Calculated properties

Formula, System, Method, Remark, Ionization rate constant Kiz for Maxwellian electrons at Te = 2 eV [m³/s], Ionization rate constant Kiz for Maxwellian electrons at Te = 3 eV [m³/s], Ionization rate constant Kiz for Maxwellian electrons at Te = 5 eV [m³/s], Ionization rate constant Kiz for Maxwellian electrons at Te = 10 eV [m³/s]
gaseous NiCp(OH), name: (cyclopentadienyl)(hydroxo)nickel, binary-encounter-Bethe (BEB) theory on Hartree-Fock orbitals with an ωB97M-V threshold, not checked against measurements; its ionization threshold is unsure; Hartree-Fock's electronic state may differ from DFT's, 4.6e-16, 3.2e-15, 1.9e-14, 9.4e-14
gaseous CuH2, name: copper dihydride, binary-encounter-Bethe (BEB) theory on Hartree-Fock orbitals with an ωB97M-V threshold, not checked against measurements; its ionization threshold is unsure; Hartree-Fock's electronic state may differ from DFT's, 1.3e-16, 1e-15, 6.4e-15, 3e-14